Computed values

When orthorhombic FeBaF4 (Cmc21) is calculated with GW (G0W0 from r2SCAN), the computed E_gap is 5.23 eV.
When orthorhombic AgPtLa (Pnma) is calculated with r2SCAN, the density of states at the Fermi level is 0.44 per eV per atom.
We ran r2SCAN on recoil-free γ-ray resonance absorption by iridium-193 in cubic ZnIrZrSc (F-43m) and found that its Ir IS vs. Ir metal is 1.78 mm/s and its ΔEQ(Ir) is 0.00 mm/s.
When orthorhombic WTaHf (Imma) is calculated with r2SCAN (remark: metallic, and in good metals electrons carry most of the heat), the carrier thermal conductivity at 300 K according to the Wiedemann–Franz law is 24 W/(m·K), the K/G is 3.01, the longitudinal sound velocity vL is 4.22 km/s, the shear wave velocity is 2.03 km/s, the average sound speed v_avg is 2.28 km/s, the Debye temperature (ΘD) is 254 K and the minimal lattice thermal conductivity (k_min) is 0.65 W/(m·K).
We ran r2SCAN on CaAgAuSn (F-43m) and found that its density of states at the Fermi level is 0.26 per eV per atom.
We ran r2SCAN on orthorhombic CoMg2Y (Cmcm) and found that its mean Bader atomic volume of yttrium is 19.7 Å^3, its mean Bader atomic volume of magnesium is 11.7 Å^3 and its mean Bader atomic volume of cobalt is 41.3 Å^3.
When MnPS3 (P21/c) is calculated with r2SCAN, the number of electrons in occupied 3d states per Mn atom is 5.3, the occupied Mn 3d band centre relative to the VBM is -2.61 eV, the number of electrons in occupied 3p states per P atom is 2.9, the number of electrons in occupied 3p states per S atom is 4.7 and the occupied S 3p band centre relative to the VBM is -3.01 eV.
When triclinic Pb2B2O5 (P1) is calculated with r2SCAN, the mh* at 21° from [1−10] is 3.2 m₀, the effective mass of holes at 17° to the c-axis is 4.7 m₀ and the mh* at 25° from [11−1] is 14 m₀.
We ran r2SCAN on Fr3KCd2F9 (P-3m1) and found that its mean Bader atomic volume of francium is 37.0 Å^3, its mean Bader atomic volume of potassium is 17.6 Å^3, its mean Bader atomic volume of cadmium is 13.4 Å^3 and its mean Bader atomic volume of fluorine is 15.6 Å^3.
When monoclinic TaIrSr2O6 (C2/m) is calculated with r2SCAN, the conduction-band effective mass is 0.54 m₀.
We ran r2SCAN on orthorhombic ZnCa2BaO4 (Cmcm) and found that its elastic modulus c11 is 201 GPa, its elastic modulus c12 is 66.3 GPa, its elastic modulus c13 is 55.6 GPa, its elastic modulus c22 is 204 GPa, its elastic modulus c23 is 55.8 GPa and its elastic modulus c33 is 179 GPa.
We ran r2SCAN on rhombohedral Al4PtRu3 (R-3m) and found that its imaginary part of the interband dielectric function at 0.5 eV is 48, its imaginary part of the interband dielectric function at 0.75 eV is 24, its imaginary part of the interband dielectric function at 1 eV is 10, its imaginary part of the interband dielectric function at 1.25 eV is 5.4, its imaginary part of the interband dielectric function at 1.5 eV is 4.7 and its imaginary part of the interband dielectric function at 2 eV is 8.7.